Simulation summary

Cu (fcc) sigma-9 (221)[1-10] symmetric tilt boundary containing S, most stable site, one solute atom per 0.77 nm²
functional: r²SCAN
minimum S-Cu distance from the solute: 2.34 Å
net Bader charge of the S solute: -0.80 e
sulfur solute atomic volume from Voronoi analysis: 11.9 Å3

S substituting for Cu at the metastable form of the coincidence interface of Al-terminated θ-CuAl2(001) with Ta-terminated WC-type TaN(0001), most stable site, one solute atom per 1.08 nm², matched at 3:15 surface cells, rotated by 15°, TaN strained by 0.1% and -3.7%
functional: r²SCAN
remark: an idealized interface, with no sites tried inside the TaN; the clean interface may be only metastable
minimum S-Cu distance from the solute: 2.36 Å
minimum S-Ta distance from the solute: 2.47 Å
minimum S-Al distance from the solute: 2.79 Å
sulfur solute atomic volume from Voronoi analysis: 15.8 Å3